{"compound": "interfacial Zr in the Rh(111)/Ta-TaN(0001) coincidence interface (Ta-terminated TaN, WC structure type)", "system": "most compressed Rh site, solute density 1/1.00 nm⁻², coincidence cell 16:13, twist 13.9°, ε(TaN) = 1.5%, 1.5%", "method": "r2SCAN", "remark": "not checked against measurements; an idealized interface, with no sites tried inside the TaN", "segregation energy from a substitutional site in bulk Rh (negative if bound) [eV]": 0.29}
{"compound": "Mo segregated at the Σ9 (114)[1-10] symmetric tilt grain boundary in fcc Rh", "system": "substitutional at the most compressed Rh site, one solute per 1.23 nm²", "method": "r2SCAN", "remark": "this method missed its lab check", "segregation energy from a substitutional site in bulk Rh (negative if bound) [eV]": 0.18}
{"compound": "Cu-segregated Rh(111)/wz-AlN(000-1) coincidence interface, N-terminated", "system": "on the most open Rh position, 1 solute per 0.75 nm², 4:3 surface-cell ratio, 30° in-plane rotation, AlN under -0.1% and -0.1% strain", "method": "r2SCAN", "remark": "not checked against measurements; an idealized interface, with no sites tried inside the AlN", "segregation energy from a substitutional site in bulk Rh (negative if bound) [eV]": -0.51}